Relaxed structures from a DFT study of cyclo[CCCH2CH2CCH(O)CH2CH2] adsorbed on Ir(100)

They can include metastable forms and reference structures, such as a clean host or a free molecule. Learned potentials proposed many of the starting structures, and made any amorphous part.

A slab (C8H9Ir80O), relaxed in rev-vdW-DF2 with the first 48 atoms held:
98
Lattice="10.9144 0 0 0 10.9144 0 0 0 25" pbc="T T F"
Ir 0 0 6
Ir 2.729 0 6
Ir 5.457 0 6
Ir 8.186 0 6
Ir 0 2.729 6
Ir 2.729 2.729 6
Ir 5.457 2.729 6
Ir 8.186 2.729 6
Ir 0 5.457 6
Ir 2.729 5.457 6
Ir 5.457 5.457 6
Ir 8.186 5.457 6
Ir 0 8.186 6
Ir 2.729 8.186 6
Ir 5.457 8.186 6
Ir 8.186 8.186 6
Ir 1.364 1.364 7.929
Ir 4.093 1.364 7.929
Ir 6.822 1.364 7.929
Ir 9.55 1.364 7.929
Ir 1.364 4.093 7.929
Ir 4.093 4.093 7.929
Ir 6.822 4.093 7.929
Ir 9.55 4.093 7.929
Ir 1.364 6.822 7.929
Ir 4.093 6.822 7.929
Ir 6.822 6.822 7.929
Ir 9.55 6.822 7.929
Ir 1.364 9.55 7.929
Ir 4.093 9.55 7.929
Ir 6.822 9.55 7.929
Ir 9.55 9.55 7.929
Ir 0 0 9.859
Ir 2.729 0 9.859
Ir 5.457 0 9.859
Ir 8.186 0 9.859
Ir 0 2.729 9.859
Ir 2.729 2.729 9.859
Ir 5.457 2.729 9.859
Ir 8.186 2.729 9.859
Ir 0 5.457 9.859
Ir 2.729 5.457 9.859
Ir 5.457 5.457 9.859
Ir 8.186 5.457 9.859
Ir 0 8.186 9.859
Ir 2.729 8.186 9.859
Ir 5.457 8.186 9.859
Ir 8.186 8.186 9.859
Ir 1.363 1.365 11.806
Ir 4.094 1.363 11.8
Ir 6.828 1.368 11.818
Ir 9.558 1.363 11.806
Ir 1.364 4.099 11.818
Ir 4.083 4.099 11.819
Ir 6.816 4.075 11.817
Ir 9.562 4.089 11.809
Ir 1.36 6.818 11.818
Ir 4.099 6.835 11.834
Ir 6.824 6.819 11.817
Ir 9.541 6.822 11.829
Ir 1.37 9.549 11.802
Ir 4.111 9.538 11.83
Ir 9.538 9.539 11.826
Ir 6.827 9.557 11.826
Ir 2.729 0.005 13.632
Ir 5.46 0.015 13.631
Ir 8.193 0.022 13.634
Ir 0.047 2.696 13.636
Ir 2.738 2.724 13.631
Ir 5.438 2.705 13.632
Ir 2.703 5.455 13.647
Ir 0.021 8.196 13.632
Ir 2.707 8.191 13.639
Ir 0.009 10.904 13.633
Ir 8.256 2.719 13.709
Ir 10.895 5.436 13.713
Ir 5.424 5.474 13.674
Ir 5.393 8.208 13.721
Ir 8.257 8.185 13.689
Ir 8.077 5.461 13.792
O 6.888 8.046 15.249
C 8.753 3.959 15.282
C 9.572 5.146 15.267
C 6.626 5.599 15.335
H 5.849 3.637 15.826
C 6.905 6.877 16.091
H 10.177 7.015 16.062
C 6.527 4.391 16.281
C 9.555 6.172 16.404
C 7.893 3.709 16.512
H 7.746 2.63 16.664
H 6.077 7.051 16.81
C 8.201 6.766 16.948
H 6.056 4.692 17.234
H 10.087 5.743 17.274
H 8.422 7.783 17.311
H 8.4 4.1 17.409
H 7.899 6.192 17.837

A slab (C8H9Ir80O), relaxed in rev-vdW-DF2 with the first 48 atoms held:
98
Lattice="10.9144 0 0 0 10.9144 0 0 0 25" pbc="T T F"
Ir 0 0 6
Ir 2.729 0 6
Ir 5.457 0 6
Ir 8.186 0 6
Ir 0 2.729 6
Ir 2.729 2.729 6
Ir 5.457 2.729 6
Ir 8.186 2.729 6
Ir 0 5.457 6
Ir 2.729 5.457 6
Ir 5.457 5.457 6
Ir 8.186 5.457 6
Ir 0 8.186 6
Ir 2.729 8.186 6
Ir 5.457 8.186 6
Ir 8.186 8.186 6
Ir 1.364 1.364 7.929
Ir 4.093 1.364 7.929
Ir 6.822 1.364 7.929
Ir 9.55 1.364 7.929
Ir 1.364 4.093 7.929
Ir 4.093 4.093 7.929
Ir 6.822 4.093 7.929
Ir 9.55 4.093 7.929
Ir 1.364 6.822 7.929
Ir 4.093 6.822 7.929
Ir 6.822 6.822 7.929
Ir 9.55 6.822 7.929
Ir 1.364 9.55 7.929
Ir 4.093 9.55 7.929
Ir 6.822 9.55 7.929
Ir 9.55 9.55 7.929
Ir 0 0 9.859
Ir 2.729 0 9.859
Ir 5.457 0 9.859
Ir 8.186 0 9.859
Ir 0 2.729 9.859
Ir 2.729 2.729 9.859
Ir 5.457 2.729 9.859
Ir 8.186 2.729 9.859
Ir 0 5.457 9.859
Ir 2.729 5.457 9.859
Ir 5.457 5.457 9.859
Ir 8.186 5.457 9.859
Ir 0 8.186 9.859
Ir 2.729 8.186 9.859
Ir 5.457 8.186 9.859
Ir 8.186 8.186 9.859
Ir 1.358 1.365 11.815
Ir 4.109 1.358 11.805
Ir 6.836 1.361 11.818
Ir 9.56 1.379 11.843
Ir 1.347 4.109 11.808
Ir 4.093 4.101 11.814
Ir 6.824 4.086 11.826
Ir 1.355 6.828 11.825
Ir 4.093 6.808 11.832
Ir 6.816 6.818 11.82
Ir 9.548 6.812 11.822
Ir 4.105 9.545 11.797
Ir 6.827 9.545 11.806
Ir 1.359 9.552 11.8
Ir 9.542 9.555 11.801
Ir 9.564 4.085 11.854
Ir 8.16 5.46 13.644
Ir 2.73 8.214 13.622
Ir 5.462 8.196 13.642
Ir 8.181 8.19 13.637
Ir 10.905 8.213 13.623
Ir 0.006 10.9 13.638
Ir 2.735 10.896 13.613
Ir 5.462 10.895 13.63
Ir 8.186 10.906 13.637
Ir 5.47 2.693 13.698
Ir 8.183 2.716 13.662
Ir 2.708 2.765 13.674
Ir 5.457 5.428 13.736
Ir 2.834 5.49 13.738
Ir 10.801 5.471 13.689
Ir 0.067 2.711 13.781
C 4.117 3.188 15.185
C 4.129 4.651 15.239
O 1.276 5.482 15.172
C 1.501 3.02 15.373
H 1.957 0.99 16.004
C 1.374 4.386 16.086
H 4.219 1.32 16.247
C 2.142 2.023 16.342
C 3.712 2.29 16.361
H 3.839 6.394 16.459
H 0.408 4.337 16.629
C 3.817 5.301 16.566
C 2.432 4.841 17.124
H 4.041 2.718 17.322
H 4.602 5.035 17.298
H 1.725 2.11 17.363
H 1.978 5.699 17.643
H 2.552 4.054 17.879
